DFT results

Q: What does RPBE give for Re at the Σ9 (221)[1-10] symmetric tilt grain boundary in bcc Mo (one solute atom per 0.89 nm²) (remark: the same calculation in r2SCAN missed its lab check)?
A: The segregation energy from a substitutional site in bulk Mo (negative if bound) (most stable site) is -0.49 eV.